Within HSE06 on r2SCAN+rVV10 geometries, 2H-MoS2:Re (P63/mmc, 12.5% Mo-site substitution, [Re] = 2.3×10²¹ cm⁻³) (bulk layered structure, periodically repeated neutral impurities, r2SCAN+rVV10 lattice of the pure host, spin-orbit coupling not included) (remark: not checked against measurements) is found to have a mean energy of the Re d level in the conduction band (above the valence band edge) of 1.68 eV, a bottom of the Re d level in the conduction band (above the valence band edge) of 1.34 eV, a top of the Re d level in the conduction band (above the valence band edge) of 1.86 eV, a filling of the Re d level in the conduction band of 11 % and a share on Re of the Re d level in the conduction band of 34 %.